DFT results

Task: estimate the DFT-HSE06 result for the (Ba_Hf + Ta_Hf) complex in monoclinic hafnia (space group P2₁/c) (charge 0, spin 1/2, about C1 symmetry, nucleus: O with 1 O at 2.04 Å and 4 Hf at 2.13 to 2.77 Å, with the most spin) (remark: this charge is never the stable one).
Answer: ¹⁷O HFC principal value Aii (lowest in magnitude) 2.52 MHz, ¹⁷O A-tensor eigenvalue of intermediate magnitude 4.14 MHz, principal component of A(¹⁷O) with the largest absolute value -258 MHz and core-polarization contribution to the ¹⁷O isotropic hyperfine coupling constant 75.0 MHz

Q: What does DFT-HSE06 give for the (Fe_Ga + S_O) complex in monoclinic gallium(III) oxide (charge 0, spin 5/2, on the O site with 3 Ga at a mean 1.91 Å and the Ga site with 6 O at a mean 2.00 Å, about C1 symmetry, nucleus: O with 3 Ga at 1.88 to 2.10 Å and 1 Fe at 2.10 Å, 2.1 Å from the atom with the most spin)?
A: The ¹⁷O HFC principal value Aii (lowest in magnitude) is -7.05 MHz, the ¹⁷O A-tensor eigenvalue of intermediate magnitude is -7.50 MHz, the principal component of A(¹⁷O) with the largest absolute value is -16.7 MHz and the core-polarization contribution to the ¹⁷O isotropic hyperfine coupling constant is 2.28 MHz.

Task: estimate the DFT-HSE06 result for the (Ga_Al + Mg_Al) complex in theta-aluminum oxide (space group C2/m) (charge 0, spin 1/2, on the Al site with 4 O at a mean 1.77 Å and the Al site with 6 O at a mean 1.93 Å, about C1 symmetry, nucleus: O with 3 Al at 1.76 to 1.90 Å, 2.92 Å from the atom with the most spin) (remark: HSE06, which gave the structure, may spread the hole too far).
Answer: ¹⁷O HFC principal value Aii (lowest in magnitude) 0.28 MHz, ¹⁷O A-tensor eigenvalue of intermediate magnitude 0.36 MHz, principal component of A(¹⁷O) with the largest absolute value -20.9 MHz and core-polarization contribution to the ¹⁷O isotropic hyperfine coupling constant 5.69 MHz

Task: estimate the DFT-HSE06 result for the (Y_Hf + v_O) complex in ordered Hf₀.₅Zr₀.₅O₂ (space group Pc) (polar orthorhombic phase, Hf and Zr in alternate (001) planes, charge 0, spin 1/2, on the O site with 2 Hf and 1 Zr at a mean 2.11 Å, about C1 symmetry, nucleus: O with 1 Hf at 2.00 Å, 1 Zr at 2.12 Å and 1 Y at 2.24 Å, 3.17 Å from the atom with the most spin).
Answer: ¹⁷O HFC principal value Aii (lowest in magnitude) -6.03 MHz, ¹⁷O A-tensor eigenvalue of intermediate magnitude -6.22 MHz, principal component of A(¹⁷O) with the largest absolute value -12.1 MHz and core-polarization contribution to the ¹⁷O isotropic hyperfine coupling constant 1.35 MHz